Computed values

r2SCAN+rVV10 predicts that Ru(10-10) slab, initially bare, with S surface coverage of 1.1 atoms per square nanometre (0.92 nm^2 surface supercell) (remark: from a provisional projection; r2SCAN+rVV10's magnetism here may be an artefact) has an ICOHP_avg,before of retained Ru–Ru back bonds for surface Ru that ends up bonded to 1 added S of -1.60 eV and a mean ICOHP per intact Ru–Ru back bond in the modified surface, surface Ru carrying 1 added S of -1.48 eV.